Calculated properties

- DyNi2O6 (#162): PBEsol (remark: doubtful: a reported test of magnetic order or of stability may not show what is said of it) net magnetic moment μ 0.66 Bohr magnetons per atom
- MoF<sub>5</sub> (C2/c): BEEF-vdW net magnetic moment μ 0.17 Bohr magnetons per atom